Compound	Symmetry	System	Theory	Result
Sb4Se3S3	Pmc21	-	r²SCAN+rVV10	bulk modulus K 30 GPa
LiNbO3-type ZnSnO3	#161	-	r2SCAN meta-GGA	magnetic moment 0.00 Bohr magnetons per atom
monoclinic NdGaTe2	#11	-	r2SCAN meta-GGA	formation energy per atom -1.16 eV/atom
tetragonal TbFe8Al4	#139	-	r2SCAN meta-GGA	atomic volume 14.0 Å³/atom
Tl4AgBr4F	Immm	-	HSE06+D3	magnetic moment 0.00 Bohr magnetons per atom
Ni16P32Se	R3	no spin	r2SCAN meta-GGA	formation energy per atom -0.35 eV/atom
tetragonal YPd2Si2(1 0 3) slab	#139	-	DFT (PBEsol)	surface energy 1.47 J m-2
La10MgTi7O30	P3	-	r2SCAN meta-GGA	ECS flatness 1.03
tetragonal Al2SeS2	#109	-	derived from HSE06, and from the study of self-trapping (r²SCAN, with the carrier's self-interaction removed), with any spin-orbit correction	computed bandgap with any SOC correction, minus the depth of the hole polaron level 3.13 eV
Hf2MoIn	Fm-3m	(331) surface	r2SCAN meta-GGA	work function φ 4.23 eV
SrGaGeH	P3m1	-	r²SCAN+rVV10	magnetic moment 0.00 Bohr magnetons per atom
2H-WSe2	-	-	r²SCAN+D4	area-normalized exfoliation energy 20.7 meV/Å^2; E_exf (no vdW term) 4.19 meV/Å^2